Computed values

H4 Pd1 Pt1 Rb4 (space group Cmmm, orthorhombic) was studied in DFT-r2SCAN, where its computed smallest direct gap equals 1.332 eV. Ba3 Ca1 O9 Ta2 (space group P-3m1, trigonal) (+3% [1-100]/[11-20] shear strain) was studied in CHGNet 0.3.0 (machine-learned potential), where its energy relative to the unstrained cell equals 2.250 meV/atom and its shear stress equals 1.597 GPa.